First-principles data

Calculations on tetragonal lead titanate in P4mm, no. 99 with GW (G0W0@LDA) yield a calculated smallest direct gap of 3.770 eV. With PBEsol, we obtain for monoclinic W3MoIr2Cu2 in Pm, no. 6 (biaxial ε∥ = +3%, (010) plane) a density of states within about 0.2 eV of the Fermi level of 0.784 states/eV per atom, an energy relative to the unstrained cell of 39.82 meV/atom and a mean in-plane stress, positive in tension of 13.82 GPa. With LDA, we obtain for sulvanite-type copper niobium sulfide (uniaxially strained by +2% along [001]) an electron effective mass of 1.17 m_e. With HSE06@PBE, we obtain for a 2D sheet of PdTe2 (palladium ditelluride) a calculated smallest direct gap of 1.917 eV. With GFN1-xTB (tight binding), we obtain for Si in C2/m a transverse speed of sound in a polycrystal of 4.413 km/s and an elastic Debye temperature of 515.1 K. Experimentally, Si (Fd-3m) has a transverse speed of sound of 5.41 km/s. Experimentally, Si (diamond, Fd-3m) has a Debye temperature of 640 K (300 K). With PET-MAD-S 1.6 (machine-learned potential), we obtain for BaSnNCl in R3m a formation energy of -0.9 eV/atom. Calculations on trigonal Cd2SSe in P3m1, no. 156 (P3m1-type order, 17% pairs of dissimilar atoms) with Stillinger-Weber (force field) yield a volume of 26 Å³/atom. With PBEsol, we obtain for tetragonal Ti2NiSi6 in I4/mmm, no. 139 a volume of 15 Å³/atom.